Calculations on Cu4 Ni1 Pd1 Si2 (Cmmm, no. 65) with PBEsol yield a cell volume per atom of 12 Å3/atom.
With PBEsol, we obtain for Hf1 N6 W3 Zr2 (P3, no. 143) a cell volume per atom of 11 Å3/atom.